Relaxed structures from a DFT study of gaseous NbCl4(NHtBu); name: (tert-butylamido)tetrachloroniobium

They can include metastable forms and fragments. An ion may have rearranged or come apart. Learned potentials proposed many of the starting structures.

The neutral form of NbCl4(NHtBu) (4 C, 4 Cl, 10 H, 1 N and 1 Nb atoms, singlet), relaxed in ωB97X-D3(BJ):
20
pbc="F F F"
Nb -1.229 1.591 -1.375
Cl -2.133 2.901 0.277
Cl 0.715 2.868 -1.162
Cl -3.361 0.728 -1.771
Cl -1.003 1.765 -3.651
C 0.192 0.454 1.536
C 0.341 -0.513 0.361
C 1.798 -0.587 -0.109
C -0.19 -1.898 0.745
N -0.48 -0.031 -0.781
H 0.559 1.458 1.28
H -0.859 0.532 1.849
H 0.781 0.084 2.389
H 1.902 -1.283 -0.956
H 2.152 0.404 -0.425
H 2.44 -0.946 0.711
H 0.39 -2.304 1.587
H -1.247 -1.841 1.044
H -0.1 -2.605 -0.097
H -0.669 -0.778 -1.452

The cation of NbCl4(NHtBu) (4 C, 4 Cl, 10 H, 1 N and 1 Nb atoms, charge +1, doublet), relaxed in ωB97X-D3(BJ):
20
pbc="F F F"
Nb -1.295 1.749 -1.313
Cl -1.885 3.337 0.104
Cl 0.862 2.419 -1.621
Cl -2.929 0.25 -0.774
Cl -2.027 2.241 -3.329
C 0.044 0.491 1.396
C 0.365 -0.521 0.297
C 1.887 -0.674 0.091
C -0.272 -1.897 0.589
N -0.191 -0.05 -0.964
H 0.498 1.473 1.187
H -1.043 0.601 1.54
H 0.459 0.145 2.353
H 2.113 -1.38 -0.723
H 2.358 0.294 -0.131
H 2.322 -1.073 1.019
H 0.172 -2.293 1.514
H -1.359 -1.81 0.729
H -0.07 -2.613 -0.222
H -0.009 -0.69 -1.742

The anion of NbCl4(NHtBu) (4 C, 4 Cl, 10 H, 1 N and 1 Nb atoms, charge -1, doublet), relaxed in ωB97X-D3(BJ):
20
pbc="F F F"
Nb -1.139 1.664 -1.483
Cl -2.519 3.097 -0.22
Cl 0.792 2.931 -0.748
Cl -3.118 0.494 -2.295
Cl -0.241 1.634 -3.661
C 0.322 0.37 1.665
C 0.275 -0.491 0.395
C 1.642 -0.496 -0.305
C -0.106 -1.931 0.773
N -0.758 0.021 -0.523
H 0.578 1.409 1.414
H -0.663 0.369 2.159
H 1.074 -0.018 2.373
H 1.599 -1.117 -1.214
H 1.924 0.524 -0.6
H 2.422 -0.9 0.363
H 0.637 -2.365 1.462
H -1.09 -1.953 1.271
H -0.157 -2.569 -0.125
H -1.475 -0.675 -0.702

The neutral form of NbCl3(NHtBu) (4 C, 3 Cl, 10 H, 1 N and 1 Nb atoms, doublet), relaxed in ωB97X-D3(BJ):
19
pbc="F F F"
Nb 2.081 0.095 1.405
Cl 4.041 1.14 0.866
Cl 1.188 1.144 3.248
Cl 2.46 -2.175 1.374
C -1.278 1.263 -0.699
C -0.427 0.034 -0.362
C -0.399 -0.952 -1.536
C -0.966 -0.654 0.896
N 0.957 0.477 -0.094
H -0.888 1.775 -1.594
H -1.271 1.977 0.139
H -2.32 0.971 -0.903
H -1.416 -1.303 -1.776
H 0.225 -1.825 -1.29
H 0.017 -0.474 -2.438
H -0.343 -1.519 1.178
H -1.982 -1.036 0.715
H -1.016 0.047 1.742
H 1.338 1.014 -0.869

The cation of NbCl3(NHtBu) (4 C, 3 Cl, 10 H, 1 N and 1 Nb atoms, charge +1, singlet), relaxed in ωB97X-D3(BJ):
19
pbc="F F F"
Nb -0.119 -2.146 1.291
Cl -0.403 -1.173 3.269
Cl 1.34 -3.791 1.431
Cl -2.075 -2.876 0.534
C -1.365 0.598 0.084
C 0.099 0.46 -0.336
C 0.241 0.504 -1.858
C 0.977 1.508 0.351
N 0.598 -0.889 0.115
H -2.006 -0.13 -0.436
H -1.494 0.497 1.175
H -1.725 1.602 -0.18
H -0.353 -0.289 -2.336
H -0.119 1.475 -2.23
H 1.293 0.397 -2.165
H 2.037 1.38 0.082
H 0.667 2.514 0.029
H 0.881 1.452 1.446
H 1.525 -1.094 -0.265

The anion of NbCl3(NHtBu) (4 C, 3 Cl, 10 H, 1 N and 1 Nb atoms, charge -1, triplet), relaxed in ωB97X-D3(BJ):
19
pbc="F F F"
Nb -0.193 -2.119 1.33
Cl -0.347 -1.374 3.616
Cl 1.588 -3.748 1.25
Cl -2.146 -3.179 0.398
C -1.222 0.647 0.363
C 0.133 0.462 -0.337
C -0.071 0.456 -1.861
C 1.08 1.606 0.061
N 0.676 -0.819 0.104
H -1.913 -0.17 0.092
H -1.094 0.652 1.459
H -1.697 1.599 0.073
H -0.75 -0.364 -2.144
H -0.495 1.41 -2.221
H 0.891 0.293 -2.376
H 2.067 1.47 -0.413
H 0.684 2.59 -0.249
H 1.225 1.609 1.153
H 1.585 -1.022 -0.299
